hexagonal MoP(0001)/rhombohedral Sr<sub>3</sub>P<sub>2</sub>O<sub>8</sub>(0001) interface by r²SCAN+rVV10 (remark: this method failed a lab check: work of separation) => ideal work of separation 0.737 J/m^2
cubic Cu<sub>3</sub>Au(111)/hexagonal ScB<sub>2</sub>(10-11) interface by r²SCAN+rVV10 => ideal work of separation 3.04 J/m^2, smallest cross-interface atomic separation 2.11 angstrom, ΔΦ (film relative to the substrate) 1.22 eV
rhombohedral Ba<sub>3</sub>As<sub>2</sub>O<sub>8</sub>(0001)/rhombohedral Al<sub>2</sub>O<sub>3</sub>(0001) interface by r²SCAN+rVV10 => ideal work of separation 1.64 J/m^2, smallest cross-interface atomic separation 1.86 angstrom, interface dipole barrier -2.21 eV
cubic PbSe(100)/cubic RbF(100) interface by r²SCAN+rVV10 => ideal work of separation 0.276 J/m^2, smallest cross-interface atomic separation 2.49 angstrom, interface dipole barrier 1.37 eV
trigonal La<sub>2</sub>O<sub>3</sub>(01-11)/orthorhombic Sc<sub>2</sub>S<sub>3</sub>(001) interface by r²SCAN+rVV10 => ideal work of separation 1.14 J/m^2, smallest cross-interface atomic separation 1.90 angstrom, interface dipole barrier -1.29 eV
CrB-type NiB(010)/hexagonal K<sub>3</sub>Sb(10-11) interface by r²SCAN+rVV10 (remark: this method failed a lab check: work of separation) => ideal work of separation 0.964 J/m^2
P63/mmc V2AlC(0001) on P6222 NbGe2(0001) by r²SCAN+rVV10 => ideal work of separation 5.43 J/m^2, smallest cross-interface atomic separation 2.60 angstrom, ΔΦ (film relative to the substrate) 0.623 eV
Fd-3m Gd2Ti2O7(110) on Fm-3m ZrO2(110) by r²SCAN+rVV10 => ideal work of separation 1.83 J/m^2, smallest cross-interface atomic separation 1.88 angstrom, interface dipole barrier -0.148 eV
cubic RuAl(110)/rhombohedral Al<sub>2</sub>O<sub>3</sub>(01-12) interface by r²SCAN+rVV10 (remark: this method failed a lab check: work of separation) => ideal work of separation 1.37 J/m^2
cubic Laves phase NdMg<sub>2</sub>(111)/full-Heusler Co<sub>2</sub>FeAl(111) interface by r²SCAN+rVV10 => ideal work of separation 3.11 J/m^2, smallest cross-interface atomic separation 2.44 angstrom, ΔΦ (film relative to the substrate) -0.753 eV
tetragonal TaO<sub>2</sub>(110)/tetragonal Ti<sub>2</sub>N(210) interface by r²SCAN+rVV10 => ideal work of separation 2.73 J/m^2, smallest cross-interface atomic separation 1.92 angstrom, ΔΦ (film relative to the substrate) -0.583 eV
cubic Ca(110)/tetragonal InGaP<sub>2</sub>(112) [zincblende (110)] interface by r²SCAN+rVV10 (remark: this method failed a lab check: work of separation) => ideal work of separation 2.19 J/m^2
P63/mmc MoTe2(0001) on F-43m SiC(110), fit 3 by r²SCAN+rVV10 => ideal work of separation 0.496 J/m^2, smallest cross-interface atomic separation 2.99 angstrom, interface dipole barrier -0.713 eV
orthorhombic YSi(001)/tetragonal BaTiO<sub>3</sub>(100) interface by r²SCAN+rVV10 (remark: this method failed a lab check: work of separation) => ideal work of separation 1.90 J/m^2
tetragonal BiOI(001)/tetragonal Ca<sub>4</sub>As<sub>2</sub>O(001) interface by r²SCAN+rVV10 => ideal work of separation 0.349 J/m^2, smallest cross-interface atomic separation 3.39 angstrom, interface dipole barrier 0.977 eV
Pnma Ni2Ge(100) on C2/c LuNbO4(010) by r²SCAN+rVV10 (remark: this method failed a lab check: work of separation) => ideal work of separation 0.870 J/m^2